First-principles data

- VCr3 [P4/mmm], Mn substituting for V, 1 in 8: DFT-HSE06 substitutional energy 1.99 eV
- Hf3NZn3 [Fd-3m, No. 227], Y replacing Hf, 1 in 12: PET-OMAD-S (machine-learned potential) substitutional energy 0.33 eV
- L12 FeNi3, Ta replacing Ni, 1 in 24: DFT-PBEsol substitutional energy 0.07 eV
- hexagonal YGaO3 [P63cm], Mn substituting for Ga, 1 in 6: r²SCAN+rVV10 substitutional energy -0.20 eV
- BBr2KO3Zn2 [R32, No. 155], Sb replacing Zn, 1 in 14: r²SCAN+D3(BJ)-ATM substitutional energy 3.87 eV
- Ru2TaTi [Cmmm, No. 65], Hf replacing Ti (site 2 of 2), 1 in 6: PET-MAD-S 1.6 (machine-learned potential) substitutional energy 0.07 eV
- Hg2SeTe3Zn2 [Pm, No. 6], Cl replacing Se (site 1 of 2), 1 in 4: DFT-HSE06 (remark: doubtful: it includes the strain energy of another functional's geometry) substitutional energy 0.69 eV
- SrMg2Pt [R3m], Fe substituting for Pt, 1 in 8: MACE-MPA-0 (machine-learned potential) substitutional energy 3.64 eV
- Ag3S2SbSe2 [C2, No. 5], Br replacing S, 1 in 8: DFT-PBEsol substitutional energy -0.38 eV
- Ba2CdH6 [I4/mmm, No. 139], In replacing Cd, 1 in 5: DFT-PBEsol substitutional energy 0.95 eV
- stannite-type copper cadmium tin selenide, Sc replacing Cu, 1 in 10: optPBE-vdW (remark: doubtful: it includes the strain energy of another functional's geometry) substitutional energy -1.95 eV
- A15 IrTi3, Pd replacing Ti, 1 in 24: DFT-HSE06 substitutional energy -0.92 eV
- B2 CoAl [Pm-3m], V substituting for Co, 1 in 16: DFT-PBEsol substitutional energy 1.72 eV
- DyCu4Al8 [C2/m], Pd substituting for Cu, 1 in 8: PET-OMat-S (machine-learned potential) substitutional energy -1.47 eV
- CdRb4Sn2Zn [C2/m, No. 12], Cu replacing Zn, 1 in 4: DFT-HSE06 (remark: doubtful: it includes the strain energy of another functional's geometry) substitutional energy 0.89 eV
- Au5Pd2Zn [Pbam, No. 55], Ni replacing Au (site 3 of 3), 1 in 20: DFT-HSE06 substitutional energy 0.69 eV
- fcc elemental rhodium, substitutional Si atom, 1 in 27: PET-OMAD-S (machine-learned potential) substitutional energy -1.53 eV
- ReS7SeW3 [P3m1, No. 156], F replacing S (site 7 of 7), 1 in 21: rVV10 substitutional energy -0.16 eV
- MgTa2O6 (magnesium ditantalate) [P42/mnm, No. 136], Ge replacing Ta, 1 in 8: DFT-r2SCAN substitutional energy 7.13 eV
- TiMn3Ir2Al2 [P-4m2], Ta substituting for Ti, 1 in 4: DFT-r2SCAN (remark: doubtful: it includes the strain energy of another functional's geometry) substitutional energy 0.92 eV
- HgZn5Te6 [R3], Sb substituting for Te (site 2 of 4), 1 in 12: DFT-PBEsol substitutional energy 1.38 eV
- Ir2TaZr [P4/mmm, No. 123], Au replacing Ir, 1 in 16: vdW-DF2 (remark: doubtful: it includes the strain energy of another functional's geometry) substitutional energy 1.45 eV
- 1T'-TaTe2 [C2/m], As substituting for Te (site 2 of 3), 1 in 18: HSE06+D3(BJ) (remark: doubtful: the cells may differ in a second way, such as a distortion that only some of them made, so their differences needn't come from the stated change) substitutional energy 0.79 eV
- Au3In4La [P4/mmm, No. 123], Pt replacing Au (5-fold site), 1 in 12: DFT-HSE06 substitutional energy -0.69 eV